Simulation summary

isolated slab with 8 metal-atom layers built from bulk ferroelectric Pca21 Hf0.5Zr0.5O2 in the (011) orientation, polar axis c, Hf and Zr in alternate planes, at -1.5% biaxial strain, with 1 × (OH⁻ added on the positive face and H⁺ added on the negative face) per 36 Å² cell by r²SCAN+rVV10 (remark: not checked against measurements) → mean bond length of O bound to 2 cations (at the polarization's negative face) 2.05 Å, mean Bader charge of O bound to 2 cations (at the polarization's negative face) -1.31 e, mean bond length of O bound to 3 cations (at the polarization's negative face) 2.11 Å, mean Bader charge of O bound to 3 cations (at the polarization's negative face) -1.31 e, mean bond length of OH bound to 2 cations (at the polarization's negative face) 2.20 Å, mean Bader charge of OH bound to 2 cations (at the polarization's negative face) -0.72 e
isolated slab with 7 metal-atom layers built from bulk ferroelectric Pca21 HfO2 in the (110) orientation, polar axis ∥ c, adsorbate-free by r²SCAN+rVV10 (remark: not checked against measurements) → mean bond length of O bound to 2 cations (at the face with the higher vacuum level) 2.00 Å, mean Bader charge of O bound to 2 cations (at the face with the higher vacuum level) -1.27 e, mean bond length of O bound to 3 cations (at the face with the higher vacuum level) 2.15 Å, mean Bader charge of O bound to 3 cations (at the face with the higher vacuum level) -1.32 e
isolated slab with 8 metal-atom layers built from bulk ferroelectric Pca21 ZrO2 in the (101) orientation, polar axis ∥ c, bare, relaxed in-plane cell, as-cut areas, +/− faces defined by as-cut P by r²SCAN+rVV10 (remark: not checked against measurements; the film left that phase as it relaxed, and what it became depends on the search) → mean bond length of O bound to 2 cations (at the polarization's positive face) 2.02 Å, mean Bader charge of O bound to 2 cations (at the polarization's positive face) -1.31 e, mean bond length of O bound to 3 cations (at the polarization's positive face) 2.11 Å, mean Bader charge of O bound to 3 cations (at the polarization's positive face) -1.30 e